{"compound": "TiSi2", "space_group": "Immm", "method": "DFT (LDA)", "remark": "doubtful: it includes the strain energy of another functional's geometry", "ΔE relative to Fddd [meV atom⁻¹]": 175.2}